tetragonal TiTaZn2 (P4/mmm, no. 123)
functional: r²SCAN
logarithmic derivative of the magnetic moment with respect to volume: 1.00
incompressibility K: 141 GPa

Ra3Am2O7 (I4/mmm)
functional: r²SCAN
D(EF) with spin-orbit interaction: 0.16 per eV per atom

monoclinic NaCuS4O14 (P21/c, no. 14)
functional: r²SCAN
theoretical bandgap energy: 1.20 eV

hexagonal CeCo3B2 (P6/mmm, no. 191)
functional: r²SCAN
reflectivity at 450 nm: 56 %
reflectivity at 550 nm: 56 %
reflectivity at 633 nm: 56 %
reflectivity at 650 nm: 56 %

VMnIr2 (P4/mmm)
functional: r²SCAN
logarithmic derivative of the magnetic moment with respect to volume: 1.78
incompressibility K: 238 GPa

rhombohedral Y4Ag2GaAl (R-3m, no. 166)
functional: r²SCAN
average partial charge on yttrium by Bader partitioning: 1.55 e
average partial charge on silver by Bader partitioning: -1.41 e
average partial charge on gallium by Bader partitioning: -1.88 e
average partial charge on aluminum by Bader partitioning: -1.49 e

tetragonal Zr3AgZn2 (P4/mmm, no. 123)
functional: r²SCAN
spectral width of the hyperbolic regime: 0.00 eV
average interband contribution to Im(ε) in the 800–2500 nm range: 35

tetragonal Sr2Mg4Ag3Zn (P-4m2, no. 115)
functional: r²SCAN
magnitude of the Zn quadrupole coupling constant: 1.82 MHz
max. NQR freq. (Zn): 0.547 MHz

La2PdPt3Al2 (P3m1)
functional: r²SCAN
principal component of the electric field gradient at the palladium site: 6.94 ×10²¹ V/m²
asymmetry parameter of the electric field gradient at Pd: 0.00
magnitude of the Pd quadrupole coupling constant: 111 MHz
max. NQR freq. (Pd): 33.2 MHz

orthorhombic Li2VCl4 (Cmmm, no. 65)
functional: HSE06
theoretical smallest direct gap: 4.47 eV

Li3La2PuSe6 (C2/m)
functional: r²SCAN+rVV10
m*h,∥c: 22 mₑ
hole effective mass perpendicular to the bc plane: 47 mₑ

Sc3NpS6 (P21/m)
functional: r²SCAN
average partial charge on scandium by Bader partitioning: 1.88 e
average partial charge on neptunium by Bader partitioning: 1.88 e
average partial charge on sulfur by Bader partitioning: -1.25 e

tetragonal BaH(OH) (P4/nmm, no. 129)
functional: r²SCAN
principal component of the electric field gradient at the barium site: -5.38 ×10²¹ V/m²
asymmetry parameter of the electric field gradient at Ba: 0.00
magnitude of the Ba quadrupole coupling constant: 30.7 MHz
max. NQR freq. (Ba): 15.4 MHz
principal component of the electric field gradient at the oxygen site: 12.7 ×10²¹ V/m²
asymmetry parameter of the electric field gradient at O: 0.00

monoclinic Cs2LiPa2Se6 (C2/m, no. 12)
functional: r²SCAN+rVV10
occupied Se 4p band center relative to the valence band maximum: -2.83 eV

monoclinic La3Ag4In2 (C2/m, no. 12)
functional: r²SCAN
remark: metallic, and in good metals electrons carry most of the heat
bulk modulus divided by modulus of rigidity: 3.12
longitudinal acoustic velocity: 3.30 km/s
transverse speed of sound: 1.56 km/s
mean sound speed: 1.76 km/s
Debye characteristic temperature: 177 K
minimum lattice thermal conductivity κ_min: 0.41 W m-1 K-1

triclinic PdSi3As2 (P1, no. 1)
functional: r²SCAN
onset of interband transitions: 0.44 eV
total solar absorptance of an opaque surface: 50 %
visible light transmission (VLT) through a 10 nm film: 18 %
spectral width of the hyperbolic regime: 0.00 eV
average interband contribution to Im(ε) in the 800–2500 nm range: 12